DFT results

crystal & symmetry & theory & volume [Å³ per atom] \\
\hline
cubic PaBe$_{13}$ & Fm$\bar{3}$c & r2SCAN & 9.5 \\
orthorhombic YPtAl$_4$ & Cmcm & r2SCAN & 18.3 \\